First-principles data

Crystal & System & Theory & Remark & ΔE_seg, most stable site, referenced to the like site in bulk NiAl (negative for binding) [eV] \\
\hline
Σ9 (221)[1-10] symmetric tilt grain boundary in CsCl-type NiAl doped with interstitial carbon & with 1.35 solute atoms per square nanometre & GGA-PBEsol & not checked against measurements; a lower structure may exist & -1.06 \\